polar Pca2_1 Hf0.5Zr0.5O2(001) slab between the (110) faces of two molybdenum electrodes shorted together, film of 8 cation layers, cation-ordered alloy, lattice-matched bcc Mo, sharp interfaces and one domain, cubic fluorite as the P = 0 reference, first metal plane of the top electrode made of Ru, P down, away from the top interface; PBEsol on r²SCAN+rVV10 geometries (remark: not checked against measurements); shift in the top-interface electron SBH from the unmodified interface's: 0.26 eV
polar Pca2_1 Hf0.5Zr0.5O2(111) slab between the (0001) faces of two ruthenium electrodes shorted together, 6 cation planes thick, ordered alloy, hcp Ru strained to fit the film, abrupt single-domain model, polarization relative to cubic fluorite, Nb replacing the metal in the top electrode's first plane, P pointing away from the top interface; PBEsol on r²SCAN+rVV10 geometries (remark: not checked against measurements); shift in the top-interface electron SBH from the unmodified interface's: -0.77 eV
shorted parallel-plate capacitor made of (0001)-oriented WZ Al0.67Sc0.33N and (111)-oriented, titanium-terminated TiN electrodes, 8 cation planes, ordered zigzag-chain alloy, strained rock-salt TiN (film lattice), abrupt monodomain, Pt replacing the metal of the top electrode's first plane, P toward the top interface; PBEsol on r²SCAN+rVV10 geometries (remark: not checked against measurements; the electrode is strained by up to 5.6%; an electrode reconstructed); shift in the top-interface electron SBH from the unmodified interface's: 0.49 eV
a shorted capacitor of wurtzite Al0.67Sc0.33N (0001) between Pt(111) electrodes, 8 cation planes thick, ordered alloy with zigzag chains of the rarer cation, fcc Pt strained to fit the film, abrupt single-domain model, with Nb in place of the metal of the electrode's first plane at its top interface, polarized toward the top interface; PBEsol on r²SCAN+rVV10 geometries (remark: not checked against measurements; an electrode reconstructed); shift in the top-interface electron SBH from the unmodified interface's: -0.50 eV
wurtzite Al0.67Sc0.33N(0001) thin-film capacitor with its top and bottom Mo(110) electrodes shorted together, 8 cation planes thick, ordered alloy with zigzag chains of the rarer cation, bcc Mo strained to fit the film, abrupt single-domain model, with W in place of the metal of the electrode's first plane at its top interface, polarized away from the top interface; PBEsol on r²SCAN+rVV10 geometries (remark: not checked against measurements); shift in the top-interface electron SBH from the unmodified interface's: -0.04 eV